Si-Si oxidation in Si(SiH3)(OH)2-SiH3 (Si cluster model) by aqueous H2O2 + NH3 (3 more explicit waters, c(etchant) = 1 mol/L, etchant preassembled, oxidation in multiple steps) was studied in r2SCAN-D4/SMD//B3LYP-D4 (remark: this method missed its lab check), where its Gibbs free energy of association of the separated reactants into the reactant complex at 25 °C equals 1.8 kJ mol⁻¹, its ΔG‡(TS1) vs. separated reactants (Si–O formation, 25 °C) equals 47.0 kJ mol⁻¹, its ΔG of the adduct intermediate with respect to the separate reactants at 25 °C equals 19.6 kJ mol⁻¹, its ΔG‡ of TS2 for Si–O formation with Si–Si cleavage, O–O cleavage and H transfer at 25 °C, measured from the separated reactants equals 9.4 kJ mol⁻¹ and its G_rel of the product complex (25 °C, reference: infinitely separated reactants) equals -528.6 kJ mol⁻¹.

Within optB88-vdW//rev-vdW-DF2, CH4/HfSi(210) (Si termination, lattice parameters b < c < a) (remark: the same calculation in rev-vdW-DF2 missed its lab check on binding energies) is found to have a harmonic Gibbs free energy of adsorption at 10 Pa and 200 °C of 0.66 eV, a harmonic Gibbs free energy of adsorption at 10 Pa and 300 °C of 0.85 eV and a harmonic Gibbs free energy of adsorption at 10 Pa and 400 °C of 1.03 eV.

gaseous TaCl5(NCMe)⁻ (doublet, anion of: (acetonitrile)pentachlorotantalum) was studied in ωB97X-D3(BJ), where its maximum Hirshfeld N_α − N_β on one Cl atom equals 0.07 and its Hirshfeld spin population on the acetonitrile ligand equals 0.08.

A Zn atom (bonded to 4 O; 3.01 Å from the defect) at interstitial H (charge +1; as a hydroxyl; nearest metals Ga at 2.4 Å, In at 2.5 Å, Zn at 2.6 Å, In at 2.6 Å and Zn at 3.0 Å) in amorphous In-Ga-Zn oxide (In:Ga:Zn = 2:1:1) was studied in r2SCAN meta-GGA (remark: such values missed their lab check; a learned potential made the glass), where its QCC C_Q for Zn-67 equals -14.7 MHz and its asymmetry parameter η of the electric field gradient tensor equals 0.07.

Within RPBE//rev-vdW-DF2, MoO(C6H6) adsorbed on the Mo(110) surface precovered with 10.7 × 10^14 O atoms/cm² (lateral cell area: 1.12 nm²) (remark: the same calculation in rev-vdW-DF2 missed its lab check on clean surfaces; the layer rearranges into a higher form than its reference, and a lower one may exist; the layer has a lower arrangement that the search missed; it binds differently on the clean surface) is found to have a weakening of adsorption relative to the clean surface (positive if weaker) of 0.80 eV.

Within RPBE//r2SCAN+rVV10, the reaction SiH2CH3* → SiH* + CH4(g) (elimination from an adsorbed fragment; the group's CH3 leaves with one of its own H atoms) at two bonded surface atoms (Si-SiH2CH3 and Si-H) on Si(110) surface with its remaining dangling bonds terminated by H (lateral cell area of 1.25 nm²) (remark: not checked against measurements) is found to have an energy change of reaction, final state = separated products of 1.48 eV, an E_rxn, adsorbed final state, no desorption of 1.56 eV and a desorption energy of the volatile product of -0.08 eV.

the aqueous-phase association [Ge(OH)4] + C2H4O2 ⇌ [Ge(C2H3O2)(OH)3(H2O)] (ligand, in any protonation state: acetate) was studied in PBE0-D3(BJ)/SMD//B3LYP-D4 with 12 explicit outer waters (remark: not checked against measurements, and ωB97M-V/SMD's mean absolute error on binding constants is 1.8 log units), where its log10(K_eq) at T = 25 °C equals -2.4.

Within r2SCAN meta-GGA, an In atom (bonded to 5 O; 3.68 Å from the defect) at an O vacancy (charge 0; the missing O was bonded to 1 In, 1 Ga and 1 Zn; nearest metals Ga at 1.6 Å, Zn at 1.6 Å, In at 2.0 Å, In at 3.5 Å and Ga at 3.6 Å) in amorphous In-Ga-Zn-O (In:Ga:Zn = 2:1:2) (remark: such values missed their lab check, which had only other elements; a learned potential made the glass) is found to have a ¹¹⁵In quadrupolar coupling constant C_Q of -162 MHz and an asymmetry parameter η of the electric field gradient tensor of 0.85.

Within transition-state theory on HSE06-D3(BJ)//r2SCAN+rVV10, MoCl5 adsorbed on a full inhibitor layer of hexafluoroacetylacetone (enol) (bound by Hhfac + NH2* → C5HO2F6* + NH3; 1.7 per nm²) on amorphous Si3N4 with 4.3 NH2 and 4.3 NH per nm² (1.16 nm² cell) (remark: not checked against measurements; its electronic state is in doubt; one patch of a glass that a learned potential made; the slab has a lower form; with estimated vibrations) is found to have a log10 of the first-order rate constant for molecular desorption in s⁻¹ at 250 °C of 13.0.

the gas-phase ion-pair formation e⁻ + ReO3Br → ReO3⁺ + Br⁻ + e⁻ was studied in ωB97M-V//ωB97X-D3(BJ) (remark: not checked against measurements), where its thermodynamic threshold (T = 0 K) equals 10.92 eV.

Within r2SCAN+rVV10, SiI4 on the bare TiN(100) surface (undissociated, 0.86 molecules/nm²) (remark: this method missed its lab check; partly dissociated, with a bond stretched by over 18%; at best metastable, as a reacted form is lower in r2SCAN+rVV10) is found to have an adsorption energy, negative when adsorption is favourable of -3.56 eV.

a-In-Ga-O (In:Ga = 2:1) containing an H_i defect (simulation cell of 180 atoms, sample ID 1, Fermi level at the conduction band bottom, energies vs. ½H2) was studied in HISS (remark: a learned potential made the glass; the activation energy is too high, to judge by measurements), where its combined formation (lowest) and long-range migration energy, E_f + E_b, in the +1 charge state equals 0.35 eV.